Simulation summary

* BaPtZnGa (R3m): PET-OMAD-S (machine-learned potential) formation energy -0.57 eV/atom
* Al5PAs2Sb2 (R3m): LDA formation energy -0.31 eV/atom
* Sc6Al2CN (Fm-3m): r2SCAN formation energy -0.99 eV/atom
* Al3B5N8 (P3m1): r2SCAN (remark: doubtful: it includes the strain energy of another functional's geometry) formation energy -0.61 eV/atom
* Cs2LiAlH6 (Fm-3m): revPBE formation energy -0.13 eV/atom
* AsSbSeTe2, sheet: revPBE formation energy -0.12 eV/atom
* Mg3Hg (P63/mmc): r2SCAN (remark: doubtful: it includes the strain energy of another functional's geometry) formation energy -0.16 eV/atom [experiment: Mg3Hg (phase not stated): formation enthalpy = -84.5 kJ/mol (298 K, Knudsen effusion mass spectrometry)]
* Ga3PAsSb (P3m1): revTPSS (remark: doubtful: it includes the strain energy of another functional's geometry) formation energy -0.21 eV/atom
* Sn3SeTe2 (C2/m): r2SCAN formation energy -0.30 eV/atom
* Ba2SrSn3O9 (P-3m1): r2SCAN (remark: doubtful: it includes the strain energy of another functional's geometry) formation energy -2.50 eV/atom
* Mn2FeNi3 (Pmmm): vdW-DF-cx (remark: doubtful: it includes the strain energy of another functional's geometry) formation energy 0.02 eV/atom
* InGaPAs (P3m1): MACE-MPA-0 (machine-learned potential) formation energy -0.26 eV/atom